Calculated properties

Task: estimate the PBE+D3(BJ) result for Mo2S3Se [P3m1] (+1.2% uniaxial strain along [11-20]).
Answer: lattice constant a 3.182 Å, lattice constant c 12.21 Å, density 5.651 g/cm³, mean distance to the nearest neighbour 2.418 Å, shortest distance from S to its first shell of neighbours 2.394 Å and longest distance from S to its first shell of neighbours 2.413 Å